Relaxed structures from a DFT study of Tc on Si's site in SiC (P63mc); 4H polytype, on the quasi-cubic site of Si

They can include metastable forms, forms that only their symmetry keeps from distorting, and reference structures, such as a clean host or a free molecule. Many lattices were held, and may come from another functional. Learned potentials proposed many of the starting structures, and made any amorphous part.

A supercell with the defect (80 C, 79 Si and 1 Tc atoms, net moment 1 μB), relaxed in HSE06:
160
Lattice="-6.1558 10.6622 0 7.6948 -2.6655 -10.0772 -12.3116 -5.3311 0" pbc="T T T"
Si -0.045 -5.335 -10.07
Si 1.525 -2.626 -10.066
Si 4.634 -2.649 -10.074
Si 0.003 0.004 -10.075
Si -4.628 2.644 -10.075
Si -1.513 2.641 -10.069
Si 0.037 5.331 -10.071
C -6.156 -5.328 -8.186
C -3.082 -5.331 -8.186
C -7.693 -2.666 -8.186
C -4.616 -2.665 -8.188
C -1.539 -2.665 -8.187
C 1.539 -2.656 -8.181
C 4.621 -2.662 -8.186
C -9.23 -0.001 -8.187
C -6.155 -0.002 -8.187
C -3.077 0.002 -8.188
C 0.002 0.004 -8.185
C 3.078 0.001 -8.188
C -10.772 2.665 -8.189
C -7.695 2.664 -8.189
C -4.619 2.662 -8.189
C -1.535 2.667 -8.183
C 1.541 2.666 -8.187
C -6.165 5.329 -8.185
C 0.005 5.331 -8.184
C -3.091 5.337 -8.134
Si -4.62 -6.221 -7.559
Si -6.154 -3.552 -7.556
Si -3.08 -3.553 -7.557
Si 0.001 -3.555 -7.559
Si -7.695 -0.89 -7.557
Si -4.616 -0.89 -7.557
Si -1.538 -0.887 -7.559
Si 1.538 -0.884 -7.552
Si 4.616 -0.886 -7.558
Si -9.234 1.776 -7.559
Si -6.157 1.775 -7.559
Si -3.078 1.78 -7.56
Si 0.001 1.779 -7.554
Si 3.078 1.776 -7.558
Si -7.7 4.441 -7.557
Si -1.54 4.446 -7.558
Si 1.542 4.442 -7.555
Si 0 7.108 -7.558
Si -4.625 4.437 -7.547
Si -3.076 7.116 -7.549
C -7.7 -6.22 -5.664
C -9.238 -3.556 -5.664
C -6.156 -3.553 -5.658
C -3.08 -3.554 -5.659
C -10.773 -0.889 -5.66
C -7.697 -0.889 -5.662
C -4.618 -0.89 -5.659
C -1.54 -0.888 -5.665
C 1.536 -0.886 -5.658
C -12.314 1.777 -5.662
C -9.236 1.776 -5.663
C -6.158 1.777 -5.666
C -3.08 1.782 -5.667
C -0.002 1.778 -5.66
C -10.776 4.441 -5.664
C -7.697 4.44 -5.666
C -4.627 4.438 -5.652
C -1.539 4.443 -5.659
C -6.153 7.105 -5.665
C -3.081 7.115 -5.653
Si -6.161 -5.334 -5.046
Si -7.7 -2.666 -5.043
Si -4.617 -2.665 -5.031
Si -1.533 -2.667 -5.047
Si -9.235 0 -5.039
Si -6.158 0.003 -5.045
Si -3.077 0.007 -5.047
Si -0.002 0.002 -5.038
Si 3.076 0.001 -5.038
Si -10.774 2.665 -5.04
Si -7.695 2.665 -5.042
Si -4.62 2.666 -5.037
Si -1.54 2.669 -5.04
Si 1.537 2.666 -5.039
Si -9.232 5.327 -5.047
Si -6.159 5.33 -5.037
Si -3.081 5.333 -5.043
Si -0.001 5.332 -5.039
Si -4.617 7.999 -5.037
Si -1.54 7.998 -5.037
C -7.703 -2.668 -3.156
C -6.157 0.007 -3.158
C -3.075 0.012 -3.163
C -7.692 2.666 -3.154
C -1.539 2.669 -3.151
C -12.319 5.324 -3.161
C -9.224 5.323 -3.163
C -3.078 5.331 -3.151
C -7.68 7.992 -3.163
C -9.234 -5.331 -3.148
C -10.776 -2.666 -3.15
C -4.613 -2.665 -3.115
C -12.311 0.001 -3.149
C -9.234 0.001 -3.148
C 0 0.001 -3.147
C -13.85 2.664 -3.149
C -10.771 2.666 -3.149
C -4.616 2.664 -3.149
C -6.155 5.331 -3.149
C -4.613 7.997 -3.148
Si -10.772 -4.442 -2.519
Si -7.693 -4.443 -2.522
Si -12.313 -1.775 -2.52
Si -9.24 -1.776 -2.52
Si -6.178 -1.762 -2.536
Si -3.042 -1.758 -2.539
Si -13.851 0.887 -2.52
Si -10.772 0.89 -2.519
Si -7.695 0.893 -2.521
Si -4.614 0.888 -2.522
Si -1.536 0.895 -2.52
Si -15.386 3.553 -2.519
Si -12.312 3.55 -2.521
Si -9.228 3.551 -2.523
Si -6.153 3.554 -2.521
Si -3.077 3.555 -2.521
Si -10.769 6.186 -2.543
Si -7.691 6.22 -2.522
Si -4.614 6.22 -2.52
Si -6.147 8.885 -2.52
C -6.278 -1.702 -0.653
C -10.756 6.097 -0.669
C -9.119 8.937 -0.669
C -10.77 -4.441 -0.623
C -12.316 -1.774 -0.623
C -9.261 -1.775 -0.623
C -13.851 0.884 -0.623
C -10.776 0.889 -0.623
C -7.708 0.906 -0.624
C -4.612 0.889 -0.624
C -1.528 0.905 -0.625
C -12.316 3.541 -0.626
C -9.225 3.539 -0.626
C -15.38 3.552 -0.623
C -6.152 3.553 -0.624
C -3.078 3.555 -0.623
C -13.849 6.219 -0.625
C -7.684 6.218 -0.623
C -4.611 6.219 -0.623
C -6.127 8.886 -0.624
Tc -10.802 7.999 -0.1
Si -12.308 -5.331 -0.003
Si -13.851 -2.659 0
Si -10.788 -2.666 0
Si -12.313 0 -0.002
Si -9.24 0.002 -0.001
Si -16.915 2.663 -0.001
Si -13.851 2.657 -0.001
Si -10.772 2.663 -0.002
Si -4.615 2.667 -0.002
Si -15.391 5.328 -0.002
Si -6.148 5.329 -0.002
Si -3.077 5.329 -0.001
